compound & system & functional & remark & share of the conduction band edge on Zr [%] & spin splitting of the conduction band edge (minority minus majority) [eV] \\
\hline
GaAs (F-43m) with Zr on 6.25% of the Ga sites (1.4×10²¹ cm⁻³) & periodic array of neutral dopants, at the undoped r2SCAN lattice, no spin-orbit coupling & HSE06 on r2SCAN geometries & not checked against measurements & 0.3 & 0.017 \\